Simulation summary

P63mc GaN(10-10) on I41/amd TaBO4(110) | r2SCAN+rVV10 | work of separation W_sep 1.12 J m-2 | shortest interfacial contact distance 2.00 Å
tin(IV) fluoride (001) with a nickel diantimonide (101) overlayer | r2SCAN+rVV10 (remark: this method failed a lab check: work of separation) | work of separation W_sep 0.276 J m-2
triclinic HZO(110) [baddeleyite (110)] with a potassium chloride (100) overlayer | r2SCAN+rVV10 | work of separation W_sep 0.769 J m-2 | shortest interfacial contact distance 2.47 Å | potential step due to the interface dipole -1.07 eV
F-43m CdS(110) on R-3c Ba3W2O9(01-12) | r2SCAN+rVV10 | work of separation W_sep 0.604 J m-2 | shortest interfacial contact distance 2.39 Å | potential step due to the interface dipole 1.03 eV
4H silicon carbide (11-20) with a niobium pentoxide (100) overlayer | r2SCAN+rVV10 | work of separation W_sep 2.43 J m-2 | shortest interfacial contact distance 1.67 Å | potential step due to the interface dipole 0.188 eV
barium magnesium niobate (0001) with a zinc gallate (111) overlayer | r2SCAN+rVV10 | work of separation W_sep 3.23 J m-2 | shortest interfacial contact distance 1.93 Å | potential step due to the interface dipole 1.90 eV
aluminum arsenide (110) with a sodium bromide (100) overlayer | r2SCAN+rVV10 | work of separation W_sep 0.223 J m-2 | shortest interfacial contact distance 2.61 Å | potential step due to the interface dipole -0.886 eV
Bi2MoO6(100) with a zinc selenide (110) overlayer | r2SCAN+rVV10 | work of separation W_sep 0.689 J m-2 | shortest interfacial contact distance 1.99 Å | potential step due to the interface dipole 0.763 eV
AlInP2(112) [zincblende (110)] with a tungsten diselenide (0001) overlayer | r2SCAN+rVV10 | work of separation W_sep 0.270 J m-2 | shortest interfacial contact distance 3.39 Å | potential step due to the interface dipole -0.115 eV
C2/c Y2GeO5(20-1) on F-43m ZnS(110) | r2SCAN+rVV10 | work of separation W_sep 0.689 J m-2 | shortest interfacial contact distance 1.88 Å | potential step due to the interface dipole -0.761 eV
boron phosphide (110) with a Hf5Te4(110) overlayer | r2SCAN+rVV10 (remark: this method failed a lab check: work of separation) | work of separation W_sep 1.03 J m-2
monoclinic hafnium oxide (111) with a tetragonal yttrium disilicide (001) overlayer | r2SCAN+rVV10 (remark: this method failed a lab check: work of separation) | work of separation W_sep 0.879 J m-2
Im-3m V(110) on P63mc GaN(10-10) | r2SCAN+rVV10 (remark: this method failed a lab check: work of separation) | work of separation W_sep 3.46 J m-2
zinc fluoride (100) with a hafnium carbide (100) overlayer | r2SCAN+rVV10 (remark: this method failed a lab check: work of separation) | work of separation W_sep 1.15 J m-2
barium telluride (100) with a sodium fluoride (100) overlayer | r2SCAN+rVV10 | work of separation W_sep 0.319 J m-2 | shortest interfacial contact distance 2.89 Å | potential step due to the interface dipole -1.16 eV
Fd-3m NdMg2(110) on F-43m BP(110) | r2SCAN+rVV10 (remark: this method failed a lab check: work of separation) | work of separation W_sep 2.49 J m-2